monoclinic ordered LiGaS<sub>1.5</sub>Te<sub>0.5</sub> (space group C2); r2SCAN; E<sub>f</sub> -1.07 eV atom⁻¹
monoclinic BaSrHfS<sub>4</sub> (space group P2<sub>1</sub>/m); HSE06; E<sub>f</sub> -2.02 eV atom⁻¹
monoclinic Cu<sub>4</sub>HgSn (space group C2/m); PBEsol; E<sub>f</sub> 0.08 eV atom⁻¹
monoclinic K<sub>7</sub>In<sub>5</sub>Sb<sub>4</sub>O<sub>16</sub> (space group P2); SevenNet-0 (machine-learned potential); E<sub>f</sub> -1.40 eV atom⁻¹
In4P2BiSb (space group Pmm2); SCAN; E<sub>f</sub> -0.16 eV atom⁻¹
orthorhombic Ca<sub>3</sub>Fe<sub>2</sub>CuO<sub>8</sub> (space group Pmmm); PBEsol; E<sub>f</sub> -1.99 eV atom⁻¹
hexagonal LaGe<sub>4</sub>C<sub>4</sub> (space group P-6m2); PBEsol+D3(BJ); E<sub>f</sub> 0.81 eV atom⁻¹
orthorhombic HfZr<sub>2</sub>Ni<sub>4</sub>Ge<sub>2</sub>Si<sub>2</sub> (space group Immm); r2SCAN; E<sub>f</sub> -0.83 eV atom⁻¹
trigonal ordered Sn<sub>0.75</sub>Ge<sub>0.25</sub>Se<sub>2</sub> (space group P-3m1); r²SCAN+D3(BJ); E<sub>f</sub> -0.36 eV atom⁻¹
tetragonal Zr<sub>2</sub>CoNiSb<sub>2</sub> (space group P-4m2); HSE06; E<sub>f</sub> -0.74 eV atom⁻¹
tetragonal ordered Cs<sub>0.5</sub>Na<sub>0.5</sub>CdP (space group P4mm); vdW-DF2; E<sub>f</sub> -0.40 eV atom⁻¹
cubic HfFeRhIn (space group F-43m); PBEsol; E<sub>f</sub> -0.47 eV atom⁻¹